Crystal	System	Functional	Remark	Change in adsorption energy relative to the clean surface (positive = weaker binding) [eV]
Zn(C2H5)2 on Zn-precovered Mo(110) (14.3 Zn/nm²)	cell cross-section 1.12 nm^2	RPBE//rev-vdW-DF2	the same calculation in rev-vdW-DF2 missed its lab check on clean surfaces; an adsorbed state may be short-lived; it may split as it lands	0.83
Ru(CH2C(CH)CH2)(CO)3 adsorbed on Ru(0001) precovered with 12.6 O per nm²	cell cross-section 1.59 nm^2	r2SCAN+rVV10//rev-vdW-DF2	the same calculation in rev-vdW-DF2 missed its lab check on clean surfaces; a ligand is bound by another atom than usual	4.35